Simulation summary

Bi4Sb2S9 [#15]
functional: r2SCAN+rVV10 and r2SCAN
hole-polaron mass m_pol: 1.4 m0